DFT results

magnesium gold aluminum telluride (Mg₂AuAlTe₄) in I4̄2m was studied in MACE-MPA-0 (machine-learned potential), where its G_VRH equals 11.72 GPa, its isotropic Young's modulus in the Voigt–Reuss–Hill (VRH) scheme equals 32.07 GPa, its elastic tensor component C11 equals 49.43 GPa, its elastic tensor component C12 equals 33.72 GPa, its elastic tensor component C13 equals 36.74 GPa and its elastic tensor component C33 equals 52.23 GPa.
Within MEAM (force field), the Mn-Co-Ni compound MnCo₂Ni₉ in P4/mmm is found to have a G_VRH of 85.90 GPa, an isotropic Young's modulus in the Voigt–Reuss–Hill (VRH) scheme of 223.8 GPa, an elastic tensor component C11 of 261.7 GPa, an elastic tensor component C12 of 152.5 GPa, an elastic tensor component C13 of 153.1 GPa and an elastic tensor component C33 of 261.2 GPa.